Calculated properties

We ran r2SCAN on r2SCAN+rVV10 geometries on a C atom (bonded to H and 2 O) of intact adsorbed HCOOH on hydroxylated (-111) surface of monoclinic HfO<sub>2</sub> (2.3 terminal OH/nm², 2.3 bridging OH/nm², 2.3 H<sub>2</sub>O/nm²) (coverage 0.76 per nm²) (remark: at best metastable, as a reacted form is lower; less sure, as electrons probably drifted into a level that the hole pulls down) and found that its Bader atomic charge q(C) in the core-hole final state, hole charge counted is 0.52 e and its number of electrons gained by the adsorbate on core-hole formation from Bader analysis, which overestimates the charge transfer is 0.36. When a C atom (in a molecule with no bond to the surface; bonded to 3 H and C; one of 6 alike) of intact adsorbed W(NtBu)2(NMe2)2 on surface-hydroxylated (0001) α-Al<sub>2</sub>O<sub>3</sub> (areal density of bridging OH = 15.3 nm⁻²) (coverage 0.73 per nm²) is calculated with r2SCAN on r2SCAN+rVV10 geometries, the Bader effective charge of carbon in the ground state is -0.02 e, the Bader atomic charge q(C) in the core-hole final state, hole charge counted is -1.08 e, the number of electrons gained by the adsorbate on core-hole formation from Bader analysis, which overestimates the charge transfer is 0.06 and the difference between the highest and lowest initial-state C 1s shifts of like atoms is 0.17 eV. When a C atom (bonded to O and 2 C, and to Ta of the surface; one of 2 alike) of intact adsorbed hexafluoroacetylacetone (enol) on clean Ta(110) surface (coverage 0.81 per nm²) is calculated with r2SCAN on r2SCAN+rVV10 geometries, the Bader effective charge of carbon in the ground state is 0.14 e, the Bader atomic charge q(C) in the core-hole final state, hole charge counted is -0.62 e and the number of electrons gained by the adsorbate on core-hole formation from Bader analysis, which overestimates the charge transfer is 0.73.